First-principles data

Compound  Space group  Case  Method  Remark  Result
the product complex of the gas-phase reaction Ru(dmpd)2 + SiH(NH2)3 → RuH(dmpd) + Si(NH2)3(CH(C(CH2)(CH3))2)  -  singlet; second reactant: a molecular model of a hydride on nitride; surface modeled: silicon nitride; dmpd: 2,4-dimethylpentadienyl  PW6B95-D3(BJ)//ωB97X-D3(BJ)  not checked against measurements  ΔH_298 with respect to the isolated reactants 9.7 kJ mol⁻¹
fluorine incorporated in place of oxygen in an amorphous Ga-Zn-O network (Ga-to-Zn ratio of 5 to 1)  -  O site originally coordinated by three Ga atoms at 1.84, 1.88 and 1.90 Å  HISS  a learned potential made the glass; not checked against measurements; one site in one model  reaction energy ΔE for V_O (charge 0) + ½F2 → filled site (charge +1) with E_F at the conduction band minimum (negative if favourable) -3.92 eV; reaction energy ΔE for V_O (charge +2) + ½F2 → filled site (charge +1) with E_F at the conduction band minimum (negative if favourable) -6.43 eV
interstitial O near the interface of SiO2 on Si0.75Ge0.25(001) strained to Si  -  1.9 Å into the amorphous SiO2 from interface 1, bonded to 1 Ge + 2 Si at charge +1, bonded to 2 Si at charge -2  hybrid DFT (HSE06)  one site in one model; this method missed its lab check  isotropic Ge-73 hyperfine coupling constant of the atom with the largest spin density, charge state -1 -35.6 MHz
freestanding (100)-oriented rutile SnO2 (P42/mnm) film 6 cation layers thick  -  2×1 lateral cell, per face 1 × 3 O taken out and 1 × 2 N put in their place, per 30 Å² cell  PBEsol on r²SCAN+rVV10 geometries  not checked against measurements  E_surf (mean of both faces, relative to the crystal and free NH3 and H2O at 0 K) 3.15 J/m^2; formation energy relative to bulk rutile (P42/mnm) phase and gas-phase NH3 and H2O at 0 K 995.7 meV per cation; energy of the substituted film plus released H2O minus that of the bare film plus consumed NH3, per 3 O replaced by 2 N 3.570 eV; absolute vacuum-level difference between the two surfaces 0.00 eV
(111) face of bare iridium  -  ordered monolayer of the thiol C7H8S (R-SH → RS* + ½ H2, R = benzyl)  BEEF-vdW on rev-vdW-DF2 geometries  this kind of calculation missed its lab check  SAM packing density with the lowest energy per adsorbate (3.93 vs 4.49 vs 5.24) 3.93 molecules/nm²
clean (111) surface of rhodium  -  Cl atom (in Cl4Ta; bonded to Ta, and to Rh of the surface; one of 3 alike) of the adsorbed product of the step TaCl5 → TaCl4* + Cl*, coverage = 1.01/nm2  r²SCAN ΔSCF on r²SCAN+rVV10 geometries  its lab check passed, but had no case like this; the product may have lower forms  Cl 2p3/2 core-level binding energy relative to E_F (calibrated against one experimental peak) 198.58 eV
Ru-for-Si substitution at the (113) twin interface in TiSi2 with the C54 structure  -  boundary solute density of one atom per 0.72 nm², a, b and c assigned from shortest to longest axis  RPBE  not checked against measurements; the fracture surfaces are metastable  Rice-Wang strengthening energy per solute atom (positive = strengthening, negative = embrittling), solute in its most stable site on either fracture surface 0.34 eV
elementary step Si(CH3)3(N(C(CH3)(NCH3))(CH3))(ads) → Me-amd(ads) + Si(CH3)3(ads) on the Co(0001) surface  -  Me-amd: N,N'-dimethylacetamidinate  optB88-vdW//rev-vdW-DF2  the same calculation in rev-vdW-DF2 missed its lab check  activation barrier relative to the adsorbed reactant 1.01 eV; E_a,app (from the gas-phase reactant) -0.43 eV
cubic indium oxide  -  Mo dopant on an In site, charge +2, spin 1/2, on the In site with 6 O at a mean 2.19 Å, about C2 symmetry, nucleus: In with 6 O at 2.17 to 2.22 Å, 5.12 Å from the atom with the most spin  r²SCAN on HSE06 geometries  the isotropic part lacks core polarization  isotropic hyperfine coupling constant a_iso for ¹¹⁵In 14.1 MHz; anisotropic ¹¹⁵In hyperfine interaction constant b (A∥ = a + 2b) 0.26 MHz
wurtzite GaN  P63mc  Li on Ga's site next to Zn on Ga's site, in its lowest form at each charge  DD-r²SCAN  the pair may not be bound; not checked against measurements  P_min (q = -3, E_F at VBM), lowest principal value of the elastic dipole tensor P_ij (P > 0 for expansion) 4.0 eV; elastic dipole tensor, middle principal component, q = -3, E_F at VBM, positive if the defect expands the lattice 4.2 eV; largest principal elastic dipole component, q = -3, Fermi level referenced to and set at the VBM (positive sign for lattice dilation) 10.7 eV
amorphous HfO2 film on a monolayer of MoS2  -  S atom (bonded to 3 Mo at 2.39 to 2.40 Å; 2.9 Å from the defect's centre; 1.5 Å into the monolayer MoS2 from the interface) at an O vacancy (charge +2; 1.1 Å into the amorphous HfO2 from the interface) in a stack  r²SCAN ΔSCF on HSE06+D3(BJ) geometries  atoms' shifts narrowly missed their lab check; one small model of the interface; the defect has rebonded away from its first site  S 2p core-level binding energy shift, referenced to the mean line inside monolayer MoS2 without the defect 0.17 eV
H at an interstitial site in amorphous In-Ga-Zn oxide (In:Ga:Zn = 2:1:2 at. ratio)  -  site-averaged  r²SCAN + transition-state theory  a learned potential made the glass; not checked against measurements; leaves out hops that are too fast for the theory, which lowers the mean  base-10 logarithm of the transition-state-theory rate (per second) of the lowest-barrier proton migration step to another O, q = +1, 400 °C 8.3